| Formula | Symmetry | Method | Result |
|---|---|---|---|
| triclinic Nb(PF6)F4 | P-1 | r2SCAN+rVV10 | first-neighbor distance r(P–F) 1.56 angstrom; first-neighbor distance r(Nb–F) 1.81 angstrom |
| tetragonal NbPt14Zn | P4/mmm | DFT-r2SCAN | first-neighbor distance r(Nb–Pt) 2.75 angstrom; nearest-neighbour Pt–Pt distance 2.75 angstrom; first-neighbor distance r(Pt–Zn) 2.75 angstrom |
| tetragonal MgFe2Rh3 | P4/mmm | DFT-r2SCAN | first-neighbor distance r(Fe–Rh) 2.55 angstrom; first-neighbor distance r(Mg–Rh) 2.71 angstrom |
| orthorhombic La3CoBi | Cmmm | r2SCAN+rVV10 | first-neighbor distance r(La–Co) 2.48 angstrom; first-neighbor distance r(La–Bi) 3.52 angstrom |
| cubic Rb4SrNp3O12 | Im-3m | r2SCAN+U | first-neighbor distance r(Np–O) 1.91 angstrom; first-neighbor distance r(Sr–O) 2.45 angstrom; first-neighbor distance r(Rb–O) 3.08 angstrom |
| tetragonal CaCoCuGe2 | I-4m2 | DFT-r2SCAN | first-neighbor distance r(Co–Ge) 2.40 angstrom; first-neighbor distance r(Cu–Ge) 2.40 angstrom; first-neighbor distance r(Ca–Ge) 3.15 angstrom |
| monoclinic C5H12N2O3 | P2/c | r2SCAN+rVV10 | first-neighbor distance r(H–N) 1.01 angstrom; first-neighbor distance r(C–H) 1.09 angstrom; first-neighbor distance r(C–O) 1.25 angstrom |
| rhombohedral ordered RbBr0.5Cl0.5 | R-3m | r2SCAN+rVV10 | first-neighbor distance r(Rb–Cl) 3.29 angstrom; first-neighbor distance r(Rb–Br) 3.40 angstrom |